Calculated properties

Q: What does PBEsol give for the Sc-Ni-Zn compound Sc2Ni2Zn (Immm, no. 71) (remark: without LO-TO splitting)?
A: The ω_max(Γ) is 280 cm-1.

Q: What does PET-OMat-S (machine-learned potential) give for the Co-Pt-Ni compound CoPtNi5 (R3m, no. 160) (remark: without LO-TO splitting)?
A: The ω_max(Γ) is 284 cm-1.

Q: What does PBEsol give for the Zr-Ru-Ni-In compound ZrRuNiIn (F-43m, no. 216) (remark: without LO-TO splitting)?
A: The ω_max(Γ) is 196 cm-1.

Q: What does MACE-MPA-0 (machine-learned potential) give for the Mo-Ru-Ni compound Mo2Ru3Ni (P-6m2, no. 187) (remark: without LO-TO splitting)?
A: The ω_max(Γ) is 181 cm-1.

Q: What does PET-OMat-S (machine-learned potential) give for the Pt-Ni-Al compound Pt6Ni2Al (C2/m, no. 12) (remark: without LO-TO splitting)?
A: The ω_max(Γ) is 321 cm-1.

Q: What does PBEsol give for BaMnP2S8 (P-3, no. 147) (remark: without LO-TO splitting)?
A: The ω_max(Γ) is 583 cm-1.

Q: What does PBEsol give for the Ba-Ag-Sn compound Ba3Ag4Sn2 (C2/m, no. 12) (remark: without LO-TO splitting)?
A: The ω_max(Γ) is 167 cm-1.

Task: estimate the PET-OMat-S (machine-learned potential) result for the Co-Zn-Ga compound Co4ZnGa3 (P4/mmm, no. 123) (remark: without LO-TO splitting).
Answer: ω_max(Γ) 257 cm-1

Task: estimate the PBEsol result for VPd2NiGe2 (P-4m2) (remark: without LO-TO splitting).
Answer: ω_max(Γ) 312 cm-1

Task: estimate the PET-OMat-S (machine-learned potential) result for the Ti-Ir-Co compound Ti6IrCo (I4/mmm, no. 139) (remark: without LO-TO splitting).
Answer: ω_max(Γ) 271 cm-1

Task: estimate the PET-MAD-S 1.6 (machine-learned potential) result for the Au-Zn compound AuZn5 (P2_1/m, no. 11) (remark: doubtful; without LO-TO splitting).
Answer: ω_max(Γ) 178 cm-1

Task: estimate the PBEsol result for the radium tungsten fluoride RaWF6 (R-3m, no. 166) (remark: doubtful: it relaxed to a cell whose proportions differ from the given one's by over 8%; without LO-TO splitting).
Answer: ω_max(Γ) 613 cm-1

Q: What does PBEsol give for the cesium rubidium palladium selenide CsRbPdSe2 (Imm2, no. 44) (remark: without LO-TO splitting)?
A: The ω_max(Γ) is 234 cm-1.

Task: estimate the EAM (force field) result for α-TiCu4 (remark: without LO-TO splitting).
Answer: ω_max(Γ) 283 cm-1

Q: What does PET-OMat-S (machine-learned potential) give for Ru4NiSi5 (C2/m) (remark: without LO-TO splitting)?
A: The ω_max(Γ) is 342 cm-1.

Q: What does PBEsol give for InGeBr3 (R-3, no. 148) (remark: without LO-TO splitting)?
A: The ω_max(Γ) is 160 cm-1.